Compound & Space group & System & Theory & Remark & Result \\
\hline
CH$_{2}$C(CH)CH$_{2}$ adsorbate on the Al/Ir-terminated IrAl(110) facet & - & - & r²SCAN+rVV10//rev-vdW-DF2 & the same calculation in rev-vdW-DF2 missed its lab check & formation energy ΔE$_{f}$ with respect to gaseous CH$_{4}$ and H$_{2}$ 4.44 eV \\
amorphous HfO$_{2}$ with 6.7 OH per 100 Å² of surface & - & reaction OH* + AcOH → OAc* + H2O (AcOH = acetic acid), in-plane cell area 1.19 nm², pressure of the gas 10 Pa & transition-state theory on ωB97M-V//r²SCAN+rVV10 & r2SCAN+rVV10 missed its lab check on sticking probabilities; one patch of a glass that a learned potential made; with estimated vibrations & log10 of the site-normalised net rate (s⁻¹) at 150 °C, parallel reactions not considered 4.5; log10 of the site-normalised net rate (s⁻¹) at 250 °C, parallel reactions not considered 4.5; log10 of the site-normalised net rate (s⁻¹) at 350 °C, parallel reactions not considered 4.4; log10 of the site-normalised net rate (s⁻¹) at 450 °C, parallel reactions not considered 4.4 \\
Ruddlesden-Popper phase Ca$_{2}$ZrO$_{4}$ & - & (001) film under +2% biaxial strain, Pbca, axes of the ideal Ruddlesden-Popper cell with a ≤ b & r²SCAN+rVV10 & this method missed its lab check; r2SCAN+rVV10 missed a lab check of how strain shifts anatase's soft mode & frequency of the soft mode polarized along a 154 1/cm; soft TO mode frequency for E ∥ b 154 1/cm; soft TO mode frequency for E ∥ c 191 1/cm; ratio of the soft-mode dielectric strength to the ionic permittivity along a 0.14; soft-mode fraction of the ionic dielectric constant along b 0.14; Δε$_{soft}$/ε$_{ion}$ along c 0.22 \\
V_O in a stack of (010) m-HfO$_{2}$ between Pt(111) electrodes & - & site in the monoclinic-phase HfO$_{2}$ film with 3 Hf bonds, 9.7 Å from the electrode's outermost plane at interface 1, 9.4×10¹³ cm⁻² & LAK & one site in one model; includes a false magnetism of the electrode & charge state q(E$_{F}$ = E$_{F}$,electrode) 2 e; ΔN$_{Bader}$ of the electrode due to the defect (positive for electrons gained) 0.85 \\
gas-phase dissociative ionization e⁻ + AlCl3(NCMe) → AlCl2(NCMe)⁺ + Cl + 2 e⁻ & - & NCMe: acetonitrile & r²SCAN-D4//ωB97X-D3(BJ) & not checked against measurements & thermochemical onset at 0 K 10.99 eV \\
bare TiN(100) & - & reaction Ru(EtCp)2 → C14H17Ru* + H* (by C-H scission, on the surface's metal atoms; Ru(EtCp)2 = bis(ethylcyclopentadienyl)ruthenium) at a full inhibitor layer of hexafluoroacetylacetone (enol) (bound by Hhfac → C5HO2F6* + ½ H2; 2.8 per nm²), 1.78 nm² cell, gas at 10 Pa & transition-state theory on r²SCAN+rVV10 & not checked against measurements; from a constrained structure, not a true saddle; its electronic state is in doubt; the final products' energy is unknown; with estimated vibrations & log10 of the site-normalised net rate (s⁻¹) at 150 °C, parallel reactions not considered -28.6; log10 of the site-normalised net rate (s⁻¹) at 250 °C, parallel reactions not considered -23.3; log10 of the site-normalised net rate (s⁻¹) at 350 °C, parallel reactions not considered -19.7 \\
TaF5 adsorbed on α-cristobalite SiO2(101) with 4.9 single silanols per nm² & - & coverage 0.61 per nm², intact & RPBE-D3//r²SCAN+rVV10 & the same calculation in r2SCAN+rVV10 missed its lab check; counts from the monomer, though the vapour can be largely dimers & E$_{ad}$ (negative values indicate attraction to the surface) -0.97 eV \\
O vacancy near the interface of SiO$_{2}$ on a Si$_{0.75}$Ge$_{0.25}$(110) layer strained to the Si lattice & - & z = 0.6 Å into a-SiO$_{2}$ (z = 0 at interface 2), bonding neighbors: 2 Si & HISS & one site in one model; one charge is only metastable; not converged with the cell's size; the same calculation in HSE06 missed its lab check & energy of the +2/+1 transition level relative to the valence-band edge of Si$_{0.75}$Ge$_{0.25}$ -0.19 eV; energy of the +2/0 transition level relative to the valence-band edge of Si$_{0.75}$Ge$_{0.25}$ -1.48 eV \\
isolated neutral Zn–Te atom pair & - & b = 0 trajectory on the lowest electronic state found, as a function of relative translational energy & scalar-relativistic PBE0 & not checked against measurements & minimum internuclear distance at a collision energy of 1 eV 1.933 Å; minimum internuclear distance at a collision energy of 3 eV 1.814 Å; minimum internuclear distance at a collision energy of 10 eV 1.607 Å; minimum internuclear distance at a collision energy of 30 eV 1.372 Å; minimum internuclear distance at a collision energy of 100 eV 1.106 Å; minimum internuclear distance at a collision energy of 300 eV 0.881 Å \\
hydroxylated α-Al$_{2}$O$_{3}$(0001) slab bearing 15.3 bridge-bonded OH per nm² & - & etch step *Al + *OH + HF(g) → *Al-F + H2O(g) (HF turning OH into H2O), 1.37 nm^2 surface supercell & transition-state theory on rev-vdW-DF2//r²SCAN+rVV10 & not checked against measurements; a lower path may exist & log10 of the rate per empty site in s⁻¹ for gas-phase reactant at 1 Torr crossing the barrier at 250 °C -6.4; log10 of the rate per empty site in s⁻¹ for gas-phase reactant at 1 Torr crossing the barrier at 600 °C -2.6; log10 of the surface reaction rate constant in s⁻¹ at 25 °C, from the adsorbed state -17.6; log10 of the surface reaction rate constant in s⁻¹ at 250 °C, from the adsorbed state -4.3; log10 of the surface reaction rate constant in s⁻¹ at 600 °C, from the adsorbed state 2.7 \\
InGaZnO$_{4}$ & P2/m & Sn–vacancy defect pair (Sn$_{Ga}$–v$_{Ga}$), Ga and Zn ordered in rows, charge -1, spin 1/2, about C1 symmetry, nucleus: Zn with 4 O at 1.91 to 1.98 Å, 2.3 Å from the atom with the most spin & DFT-HSE06 & this charge is never the stable one; the isotropic part lacks core polarization & ⁶⁷Zn isotropic hyperfine interaction A$_{iso}$ -25.5 MHz; axial hyperfine parameter b(⁶⁷Zn) (where A∥ = a + 2b) 3.12 MHz \\
solid Ga(C7H13N2)(Me)2 (C7H13N2 has SMILES CN=C(C)C=C(C)[N-]C) & - & molecular crystal, space group Pmmn, 2 formula units per primitive cell, hypothetical packing copied from the Al analogue & r²SCAN-D4//rev-vdW-DF2 & the same calculation in rev-vdW-DF2 missed its lab check on differences between like compounds; melting and decomposition are ignored; this method overstates metal-organics' vapor pressures, on average over tenfold & common logarithm of the equilibrium vapor pressure in Pa at 25 °C -0.1; common logarithm of the equilibrium vapor pressure in Pa at 75 °C 2.2; common logarithm of the equilibrium vapor pressure in Pa at 125 °C 4.0; T$_{sub}$ at a vapor pressure of 1 Torr 345 K \\